DFT results

We ran MGGAC on the (100) surface of CsNaHgTe2 (space group I-4m2) (9.5 Å film) and found that its ionization energy is 4.59 eV.

We ran DFT-HSE06 on neutral O in an interstitial position in Sc$_6$Ag$_5$Cu (space group Immm, orthorhombic) (24-atom cell, from the pure elements) (remark: doubtful: it includes the strain energy of another functional's geometry) and found that its defect formation energy is -4.30 eV.

We ran DFT-r2SCAN on P substituting for Te (7-fold site) in Sc$_7$Si$_2$Te$_2$ (space group Imm2, orthorhombic) (1 in 6) and found that its density of states within about 0.4 eV of the Fermi level is 0.882 states/eV per atom.

When the (110) surface of Ba3CuIn (space group C2/m) (8.4 Å film) is calculated with r²SCAN+SOC, the work function is 2.08 eV.

We ran DFT-r2SCAN on the (11$\bar{2}$0) surface of Pb$_2$CdSn$_2$S$_5$ (space group R$\bar{3}$m, rhombohedral) (6.1 Å film) (remark: doubtful: the gap is so narrow that the bands may be crossed or inverted) and found that its calculated band gap is 0.04 eV.

When MgAg$_2$GeTe$_4$ (space group I$\bar{4}$2m, tetragonal) is calculated with DFT-HSE06, the volume is 32.1 Å³/atom.

When vanadium substituting for Cr (site 3 of 3) in Cr$_5$MnRh$_6$ (space group Cmmm, orthorhombic) (1 in 15) is calculated with DFT-PBEsol (remark: not the ground state; doubtful), the substitution energy is -0.80 eV.

When Cu$_3$SbTe$_2$Se$_2$ (space group C2, monoclinic) is calculated with DFT-HSE06, the density of states within about 0.4 eV of the Fermi level is 0.164 states/eV per atom.

We ran r²SCAN+rVV10 on Ga substituting for Zn in MgCdZnSe3 (space group Imm2) (1 in 5) and found that its calculated widest gap near the Fermi level is 1.516 eV and its calculated gap between filled and empty levels is 0.000 eV.

We ran DFT-r2SCAN on the (010) surface of Zr$_5$CN$_4$ (space group Immm, orthorhombic) (6.9 Å film) and found that its mean distance to the nearest neighbour is 2.238 Å, its distance between the film's outermost nuclei is 4.727 Å and its shortest distance between two atoms is 2.162 Å.

We ran r²SCAN+SOC on Nb substituting for W (next to 9 Al and 3 Cu) in W2AgCuAl8 (space group P312) (1 in 6) and found that its substitution energy is -0.56 eV.

We ran DFT-HSE06 on Cd$_2$Zn$_3$S$_3$Se$_2$ (space group Imm2, orthorhombic) and found that its volume is 23.3 Å³/atom.

We ran DFT-r2SCAN on a neutral In vacancy in a sheet of InSb2Te4 (28-atom cell) and found that its height between the outermost atoms is 10.92 Å, its mean outward shift of the defect site's first shell of neighbours is -0.082 Å and its largest shift of a host atom is 0.390 Å.

When YbZnPb (space group P6$_3$mc, hexagonal) is calculated with DFT-r2SCAN (remark: doubtful), the energy of formation is -0.48 eV/atom.

When neutral antisite P on the Ga sublattice (next to 3 As and 1 P) in Ga$_2$Al$_5$PAs$_6$ (space group Cm, monoclinic) (28-atom cell, from the pure elements) is calculated with r²SCAN+D4, the defect formation energy is 2.83 eV.

When Ge substituting for Se in trigonal Se (space group P3121) (3.7% Ge) is calculated with DFT (LDA), the calculated gap between filled and empty levels is 0.000 eV.